Computed values

Q: What does transition-state theory on rev-vdW-DF2//r2SCAN+rVV10 (no better than guessing on published processes) give for the initial uptake of tetrakis(dimethylamido)hafnium after the inhibitor C6H6 (100 Pa; a layer with a one-molecule gap in each cell wherever it stays) on clean W(110) vs. a-Si3N4 bearing 4.3 NH2/nm² and 4.3 NH/nm² (precursor pressure of 10 Pa) (remark: this method missed its lab check on sticking probabilities; first steps on ideal surfaces, not a film's selectivity; one patch of a glass that a learned potential made; the slab has a lower form; this approach missed its lab check on selectivity; uptake on W(110) is rough)?
A: The log10 of the uptake rate ratio of W(110) to Si3N4 at 150 °C is -1.4, the log10 of the uptake rate ratio of W(110) to Si3N4 at 250 °C is -1.1 and the log10 of the uptake rate ratio of W(110) to Si3N4 at 350 °C is -1.0.